Calculated properties

Within HSE, the (010) surface of RuSr₃C₄ [C2/m] (5.6 Å thin film) is found to have a work function φ of 3.46 eV.
Within SOGGA, the (100) surface of MoNb₆ [C2/m] (10.2 Å thin film) is found to have a density of states within about 0.2 eV of the Fermi energy of 1.263 states/eV per atom.
Within GGA-PBEsol, the (110) surface of AlZnPdRh [P4mm] (6.4 Å thin film) is found to have a density of states within about 0.2 eV of the Fermi energy of 0.389 states/eV per atom.
Within GGA-PBEsol, PtMo₄Ta₅ [P4/mmm] (remark: without LO-TO splitting) is found to have a highest phonon wavenumber at q = 0 (without LO–TO splitting) of 251 1/cm.
Au substituting for Pt in Hf6PtGe2 [P31m] (1 in 6) was studied in r²SCAN+SOC (remark: doubtful: it includes the strain energy of another functional's geometry), where its substitutional energy equals 1.28 eV.
The (10-10) surface of YbCuBi [P63mc] (15.9 Å film) was studied in v2-sregTM, where its work function φ equals 4.11 eV.
Within r²SCAN, the (010) surface of Ga₂CaSr₂Ge₂ [Immm] (11.6 Å thin film) is found to have a surface energy of 0.95 J/m².
Within DFT-LDA, an Y_{Pd} center in Pd₃V [Pm3̄m] (1/24 substitution) (remark: doubtful) is found to have a total magnetic moment per cell of 12.46 μ_B.
A neutral Gaᵢ center in GaCo₂Hf [P6₃/mmc] (32-atom host supercell, chemical potentials taken from the elemental phases) was studied in GGA-PBEsol, where its E_form equals -0.64 eV.
A Ga_{Si} center (next to 3 Mo, 5 Si and 2 W) in MoW₃Ge₂Si₆ [C2/m] (1/18 substitution) was studied in r²SCAN, where its cell parameter a equals 8.565 Å, its unit cell dimension b equals 3.236 Å, its cell parameter along the c axis equals 12.56 Å, its average bond length at the dopant site (10 nearest neighbors) equals 2.653 Å and its relative change in volume per atom equals 0.466 %.
Within r²SCAN, Ru₄Li₃NaO₈ [C2/m] is found to have a density of states within about 0.4 eV of the Fermi energy of 0.457 states/eV per atom and a ΔE_mix vs. Pnnm LiRuO₂ and Pnnm NaRuO₂ of 3.725 meV atom⁻¹.
A Ge_{P} center (site 3 of 4) in Al₆InP₄As₃ [R3m] (1/12 substitution) was studied in GGA-PBEsol (remark: doubtful: it relaxed to a cell whose proportions differ from the given one's by over 8%), where its substitutional energy equals 1.93 eV.